At the r2SCAN+rVV10 level, the reaction [C6H6N]* + Si2Cl6 → Cl* + [C6H6N]Si(SiCl3)Cl2 at a full inhibitor layer of aniline (bound by aniline → C6H6N* + ½ H2; 5.4 per nm²), less one molecule per cell, on bare (111) face of copper (1.48 nm² surface unit cell) (remark: not checked against measurements) shows a reaction energy with the products still adsorbed, referenced to the separated reactants of -1.43 eV.
According to r2SCAN+rVV10, the reaction O-H* + HfCl4 → O-HfCl3* + HCl at a full inhibitor layer of CF3C2H4SH (bound by CF3C2H4SH + OH* → C3H4SF3* + H2O; 3.3 per nm²) on amorphous HfO2 with 6.7 OH per nm² (1.19 nm² cell) (remark: not checked against measurements; one patch of a glass that a learned potential made) has a reaction energy with the products still adsorbed, referenced to the separated reactants of -0.82 eV.
According to rev-vdW-DF2//r2SCAN+rVV10, the reaction [C3H3N2]* + Ru(EtCp)2 → EtCp* + [C3H3N2]Ru(EtCp)* (Ru(EtCp)2 = bis(ethylcyclopentadienyl)ruthenium) at a full inhibitor layer of imidazole (bound by imidazole → C3H3N2* + ½ H2; 3.9 per nm²) on clean TiN(100) (1.78 nm² surface unit cell) (remark: not checked against measurements; other bonds change too) has a reaction energy with the products still adsorbed, referenced to the separated reactants of -0.24 eV.
At the optB88-vdW//r2SCAN+rVV10 level, the reaction Co(C5H5)* + H2 → CoH* + CpH on methylated amorphous SiO2 (a model of SiOCH), with 2.8 Si-CH3 and 1.4 OH per nm², carrying the product of O-H* + CoCp2 → O-Co(C5H5)* + CpH (1.45 nm² surface unit cell) (remark: not checked against measurements; one patch of a glass that a learned potential made; the precursor's own reaction is doubtful; the slab may have a lower form) shows a reaction energy with the products still adsorbed, referenced to the separated reactants of -0.06 eV, an overall energy change of reaction from isolated reactants to isolated products of 2.08 eV and a by-product desorption energy of 2.14 eV.
According to ωB97M-V//r2SCAN+rVV10, the reaction N-H* + Al(iBu)3 → N-Al(iBu)2* + isobutane (Al(iBu)3 = triisobutylaluminium) on amorphous Si₃N₄, surface groups: 4.3 NH₂/nm² + 4.3 NH/nm² (2.33 nm² surface unit cell) (remark: not checked against measurements; its edge-sharing tetrahedra may be unusually reactive; one patch of a glass that a learned potential made; the slab has a lower form) has a reaction energy with the products still adsorbed, referenced to the separated reactants of -2.97 eV, an overall energy change of reaction from isolated reactants to isolated products of -2.50 eV, an overall energy change from isolated reactants to isolated products (with annealing of the surface) of -2.63 eV and a by-product desorption energy of 0.47 eV.
At the RPBE//r2SCAN+rVV10 level, the reaction SiMe2(tBu)(NMe2) → C8H20NSi* + H* (by C-H scission; SiMe2(tBu)(NMe2) = (tert-butyl)(dimethylamino)dimethylsilane) on bare (110) face of tungsten (1.13 nm² surface unit cell) (remark: not checked against measurements) shows an energy of the adsorbed products relative to the separated reactants, with surface annealing of 0.05 eV.
At the optB88-vdW//r2SCAN+rVV10 level, the reaction Ru(tmm)(CO)3 → C7H5O3Ru* + H* (by C-H scission; Ru(tmm)(CO)3 = tricarbonyl(trimethylenemethane)ruthenium) at a full inhibitor layer of butylamine (bound by BuNH2 → C4H10N* + ½ H2; 2.5 per nm²) on bare (0001) face of ruthenium (1.57 nm² surface unit cell) (remark: not checked against measurements; the inhibitors move aside, over an unknown barrier) shows a reaction energy with the products still adsorbed, referenced to the separated reactants of -0.46 eV.
At the HSE06-D3(BJ)//r2SCAN+rVV10 level, the reaction Ru(dmbd)(CO)2* + H2 → Ru(dmbd)(CO)2(H2) (which leaves the surface) on amorphous MoO3 with 4.1 OH per nm² (a model of molybdenum's native oxide), carrying the product of Ru(dmbd)(CO)3 → Ru(dmbd)(CO)2* + CO (1.46 nm² surface unit cell) (remark: not checked against measurements; one patch of a glass that a learned potential made; the precursor's own reaction is doubtful) shows an overall energy change of reaction from isolated reactants to isolated products of 1.12 eV.